We ran r2SCAN+U+rVV10 on triclinic CrWF₇ (chromium tungsten fluoride) (P1̄) and found that its density is 5.36 g/cm³ and its energy above competing phases is 26 meV/atom.
We ran r2SCAN on monoclinic Ni₃Pd₁₃Te₂ (nickel palladium telluride) (C2/m) and found that its shear modulus is 35 GPa and its Young's modulus is 97 GPa.
We ran r2SCAN+rVV10 on monoclinic CuGe₂Sb₂ (Pm) and found that its density is 6.36 g/cm³, its energy above competing phases is 64 meV/atom, its cohesive energy is 3.51 eV/atom and its states at Fermi level is 0.16 per eV per atom.
When tetragonal FeRh₃PdAl₅ intermetallic (P4mm) is calculated with r2SCAN, the energy of formation is -0.92 eV per atom.
We ran r2SCAN on CsCl-type MnV(110) surface and found that its work function is 4.51 eV.
When tetragonal NbPt₃Si (niobium platinum silicide) (P4/nmm) is calculated with r2SCAN, the energy of formation is -0.76 eV per atom.
When trigonal CsKLiSb (cesium potassium lithium antimonide) (P3̄m1) is calculated with HSEsol, the theoretical band gap is 1.14 eV.
When orthorhombic Ni₂CrSe₃ (nickel chromium selenide) (Pmmn) is calculated with r2SCAN+rVV10, the largest atomic moment is 2.40 μB, the magnetisation is 0.00 T, the size of the spin polarisation at Fermi level is 0.00 % and the lead of parallel spins over the best other order is -13 meV per magnetic atom.
When hexagonal Ba₃SiSe₅(101̄1) surface (P6₃mc) is calculated with r2SCAN, the surface energy is 0.41 J/m².
We ran r2SCAN+rVV10 on NaGaSn (P63mc) and found that its net moment is 0.00 μB per atom.
When FeMoSi2N4F2 (Cm) is calculated with HSE06, the theoretical band gap is 0.70 eV.
We ran HSE06 on tetragonal rubidium niobate (P4mm) and found that its theoretical least direct gap is 4.07 eV.